Calculated properties

| Compound | Case | Method | Remark | Ground-state QTAIM charge of Ta [e] | Bader charge on Ta in the core-hole state, including the charge of the hole [e] |
|---|---|---|---|---|---|
| clean Ta(110) | surface Ta atom (bonded to 10 Ta, and to Cl of the adsorbate; 0.1 Å above the adsorbate-free surface's top heavy atom; one of 6 alike) beside the adsorbed product of the step TiCl3* → TiCl2* + Cl* (earlier: TiCl4 dissociates at its bond to Cl), at a coverage of 0.81/nm² | r2SCAN on r2SCAN+rVV10 geometries | may be in another magnetic state; the product may have lower forms | 0.12 | -0.60 |